Calculated properties

WC run on A15-type V3Ge, -0.5% uniaxial strain along [001] finished: DOS within ~0.2 eV of EF = 1.545 states/eV per atom